compound & space group & method & result \\
\hline
Hf4Co3Ni & R-3m, rhombohedral & DFT-r2SCAN & V_zz(Ni) 0.22 ×10²¹ V/m²; Ni quadrupolar asymmetry parameter η_Q 0.00; absolute value of the nuclear quadrupole coupling constant of nickel 0.847 MHz; highest NQR transition frequency for Ni 0.424 MHz \\
BaMg5Bi4 & P-3m1, trigonal & r²SCAN+rVV10 & V_zz(Ba) -2.86 ×10²¹ V/m²; Ba quadrupolar asymmetry parameter η_Q 0.00; absolute value of the nuclear quadrupole coupling constant of barium 16.3 MHz; highest NQR transition frequency for Ba 8.16 MHz \\
MgRh2Cu & C2/m, monoclinic & DFT-r2SCAN & V_zz(Cu) -3.26 ×10²¹ V/m²; Cu quadrupolar asymmetry parameter η_Q 0.74; absolute value of the nuclear quadrupole coupling constant of copper 17.3 MHz; highest NQR transition frequency for Cu 9.43 MHz \\
SrAsO3 & Cm, monoclinic & DFT-r2SCAN & V_zz(Sr) -8.92 ×10²¹ V/m²; Sr quadrupolar asymmetry parameter η_Q 0.35; absolute value of the nuclear quadrupole coupling constant of strontium 65.8 MHz; highest NQR transition frequency for Sr 10.9 MHz \\
Y2NiSb4 & P-4m2 & r²SCAN+rVV10 & V_zz(Y) -0.89 ×10²¹ V/m²; Y quadrupolar asymmetry parameter η_Q 0.37; V_zz(Ni) 0.90 ×10²¹ V/m²; Ni quadrupolar asymmetry parameter η_Q 0.00; absolute value of the nuclear quadrupole coupling constant of nickel 3.54 MHz; highest NQR transition frequency for Ni 1.77 MHz \\
AgAu5Al & P4/mmm & DFT-r2SCAN & V_zz(Al) 0.47 ×10²¹ V/m²; Al quadrupolar asymmetry parameter η_Q 0.00; absolute value of the nuclear quadrupole coupling constant of aluminum 1.67 MHz; highest NQR transition frequency for Al 0.500 MHz \\
Cs2SnBr2Cl2 & I4/mmm, tetragonal & r²SCAN+rVV10 & V_zz(Cs) -1.20 ×10²¹ V/m²; Cs quadrupolar asymmetry parameter η_Q 0.00; absolute value of the nuclear quadrupole coupling constant of cesium 0.100 MHz; highest NQR transition frequency for Cs 0.021 MHz; V_zz(Sn) -1.72 ×10²¹ V/m²; Sn quadrupolar asymmetry parameter η_Q 0.00 \\
Mg2RhZn6 & P-3m1 & DFT-r2SCAN & V_zz(Zn) -4.60 ×10²¹ V/m²; Zn quadrupolar asymmetry parameter η_Q 0.62; absolute value of the nuclear quadrupole coupling constant of zinc 13.6 MHz; highest NQR transition frequency for Zn 3.82 MHz \\
Sc3NbPd12 & P4/mmm & DFT-r2SCAN & V_zz(Nb) -1.46 ×10²¹ V/m²; Nb quadrupolar asymmetry parameter η_Q 0.00; absolute value of the nuclear quadrupole coupling constant of niobium 11.3 MHz; highest NQR transition frequency for Nb 1.88 MHz \\
PbCdSn2Br8 & P2/m, monoclinic & r²SCAN+rVV10 & V_zz(Pb) -6.93 ×10²¹ V/m²; Pb quadrupolar asymmetry parameter η_Q 0.86; V_zz(Cd) 2.08 ×10²¹ V/m²; Cd quadrupolar asymmetry parameter η_Q 0.35; V_zz(Sn) -1.70 ×10²¹ V/m²; Sn quadrupolar asymmetry parameter η_Q 0.71 \\
SrYBi & I4/mmm, tetragonal & r²SCAN+rVV10 & V_zz(Sr) -2.85 ×10²¹ V/m²; Sr quadrupolar asymmetry parameter η_Q 0.00; absolute value of the nuclear quadrupole coupling constant of strontium 21.0 MHz; highest NQR transition frequency for Sr 3.50 MHz; V_zz(Y) -6.23 ×10²¹ V/m²; Y quadrupolar asymmetry parameter η_Q 0.46 \\
K2MgHgI6 & P1, triclinic & r²SCAN+rVV10 & V_zz(Mg) -1.34 ×10²¹ V/m²; Mg quadrupolar asymmetry parameter η_Q 0.49; absolute value of the nuclear quadrupole coupling constant of magnesium 6.44 MHz; highest NQR transition frequency for Mg 1.85 MHz \\